Simulation summary

Ir(cyclo[C(CH2)CHCHCHCH]) adsorbed at the (211) face of Ir / rev-vdW-DF2 / nearest-neighbor distance from adsorbate Ir to surface Ir: 2.56 angstrom / minimum adsorbate–surface C–Ir distance: 2.14 angstrom / r(Ir–C) within the adsorbate: 2.06 angstrom / maximum C-C bond length within the adsorbate: 1.50 angstrom